Calculated properties

vacuum-separated ZrO2 (111) slab containing 5 cation planes and constructed from the non-centrosymmetric orthorhombic structure (space group Pca2_1), c as the polar axis, 1 O removed from each side per 46 Å² cell, 2 F added for every O removed
functional: r2SCAN+rVV10
remark: the same calculation in HSE06 missed its lab check; it may have no barrier to the lower form; only metastable; the k-mesh can miss a band edge
ionisation potential from the bulk valence band maximum at the positively polarised face: 7.51 eV
depth of the bulk valence band maximum below the vacuum level of the negative polar face: 8.76 eV

free-standing (111) slab of monoclinic (P21/c) HfO2 with 10 cation layers, before adsorption
functional: r2SCAN+rVV10
remark: the same calculation in HSE06 missed its lab check; the k-mesh can miss a band edge
ionisation energy from the bulk band edge (mean of both faces): 7.39 eV

free-standing (100) slab of monoclinic (P21/c) Hf0.5Zr0.5O2 with 6 cation layers, interleaved Hf and Zr planes, top and bottom surfaces each with 3 H2O adsorbed per 27 Å² cell
functional: one-shot HSE06 on r2SCAN+rVV10 orbitals and geometries
remark: not checked against measurements; some molecules are loosely bound and turn easily; sensitive to the arrangement of H; the k-mesh can miss a band edge
ionisation energy (mean of both faces): 7.27 eV
mean electron affinity of the two faces: 1.65 eV
calculated bandgap (counting any surface states): 5.62 eV